orthorhombic Rh2NiSe2 (Ibam); DFT (r2SCAN); magnetic moment: 0.0 μB per atom
orthorhombic Pa2K2S5 (Cmce); r2SCAN+rVV10; magnetic moment: 0.2 μB per atom
tetragonal Ni3CoY2As4 (P-4m2); DFT (r2SCAN); magnetic moment: 0.2 μB per atom
tetragonal Ti2MgScN (P4/mmm); DFT (r2SCAN); magnetic moment: 0.0 μB per atom
CaNi2Cu (R3m); DFT (r2SCAN); magnetic moment: 0.1 μB per atom
tetragonal GaPdMg2Ba (P4/mmm); DFT (r2SCAN); magnetic moment: 0.2 μB per atom
triclinic Pt3Ni5Fe4 (P-1); DFT (r2SCAN); magnetic moment: 1.4 μB per atom
triclinic Pu2KCs3Br9 (P-1); r2SCAN+U; magnetic moment: 0.0 μB per atom
Sr4CoRuO8 (Cmmm); r2SCAN+U; magnetic moment: 0.0 μB per atom
Sr2CoIrO6 (P-1); r2SCAN+U; magnetic moment: 0.0 μB per atom
Hf6MnFe5 (Immm); DFT (r2SCAN); magnetic moment: 0.0 μB per atom
RbScPuBr6 (P-31c); r2SCAN+U; magnetic moment: 0.7 μB per atom